Simulation summary

When half-Heusler HfPdSn (No. 216) is calculated with DFT-LDA, the ΔEf is -0.8 eV/atom.
We ran r2SCAN+SOC on tetragonal TiTa2NbN4 (No. 119) (remark: doubtful: it includes the strain energy of another functional's geometry) and found that its ΔEf is -1.3 eV/atom.
When CdCO3 (R-3c) is measured, the formation enthalpy is -178.2 kcal/mol (298 K). When otavite (cadmium(II) carbonate) (No. 167) is calculated with SevenNet-0+D3(BJ) (machine-learned potential), the ΔEf is -1.4 eV/atom.
We ran PET-OMat-S (machine-learned potential) on tetragonal Zr3CN2 (No. 139) and found that its ΔEf is -1.6 eV/atom.
When TiPd2 (I4/mmm) is calculated with r²SCAN, the ΔEf is -0.7 eV/atom.
We ran GGA-PBEsol on hexagonal CaScSiH (No. 187) and found that its ΔEf is -0.5 eV/atom.
We ran LDA+SOC on CaCu5-type YCu5 (remark: doubtful: it includes the strain energy of another functional's geometry) and found that its ΔEf is -0.2 eV/atom.
When TaRhCo2 (P4/mmm) is calculated with GGA-PBE, the ΔEf is -0.3 eV/atom.
We ran GGA-PBEsol on Ti2MoB6 (R-3m) and found that its ΔEf is -0.9 eV/atom.
We ran GGA-PBEsol on cubic Li4Zn4PN3 (No. 215) and found that its ΔEf is -0.3 eV/atom.
We ran optB86b-vdW on hexagonal ScAuGe (No. 186) (remark: doubtful: it includes the strain energy of another functional's geometry) and found that its ΔEf is -0.8 eV/atom.
We ran GGA-PBE on Sr2CuO3 (Immm) (remark: doubtful: it includes the strain energy of another functional's geometry) and found that its ΔEf is -2.1 eV/atom.